Calculated properties

[PBEsol] Na2PtS2 (Immm, orthorhombic): lowest optical phonon at the zone centre (negative if imaginary) = 87.31 cm⁻¹
[N12] CoPtSn8 (C222, orthorhombic) (remark: doubtful): energy of mixing from PtSn4 and CoSn4 in the Ccce structure = 0.125 meV/atom
[PBEsol] Ti2Al, (010) thin film, about 9 Å thick, with Ga for the outermost Al: mean distance to the nearest neighbour = 2.729 Å, height between the outermost atoms = 6.724 Å, distance from a replaced site to the nearest atom of the rest of the film = 2.712 Å
[OFR2] 1T-NbTe2 (P-3m1, trigonal), Zr_Nb, 1 in 9 (remark: doubtful: it includes the strain energy of another functional's geometry): substitution energy = -1.36 eV
[r2SCAN] TiGa6AlAs8 (P1, triclinic), close pair: shortest distance between the two Ti atoms = 3.680 Å
[r2SCAN+SOC] TiNb2TaC4 (P4/mmm, tetragonal), V_C (q = 0) (next to 4 Nb and 2 Ta), 32-atom cell, from the pure elements (remark: doubtful: it includes the strain energy of another functional's geometry): formation energy = 0.36 eV
[PBEsol] TiHfCN (Pmm2): density of states within about 0.4 eV of the Fermi level = 0.278 states/eV per atom
[HSE06] wolframite-type InVO4, Se_V, 1 in 4 (remark: doubtful: a missing or small moment may come from starting with too little spin, or none): calculated widest gap near the Fermi level = 2.954 eV, calculated gap between filled and empty levels = 0.000 eV